Calculated properties

Compound & Symmetry & Case & Functional & Result \\
\hline
BaSrTi2O6 & P4mm & - & DFT (PBEsol) & mean electron effective mass 0.61 electron masses \\
Al2NP & P3m1 & +1.2% biaxial strain in the (10-10) plane & DFT (PBEsol) & energy relative to the unstrained cell 2.840 meV/atom; mean in-plane stress, positive in tension 2.707 GPa \\